{"compound": "Ti adatom on Ag(100)", "method": "r2SCAN+rVV10", "d_min(adatom–Ag) at the lowest-energy adsorption site [angstrom]": 2.72, "perpendicular height over the clean surface's highest atom, in the most favorable site [angstrom]": 1.71, "QTAIM (Bader) charge at the minimum-energy site [e]": 0.97, "Hirshfeld spin moment (absolute value) of the adsorbed atom at its global-minimum adsorption site [μB]": 2.06}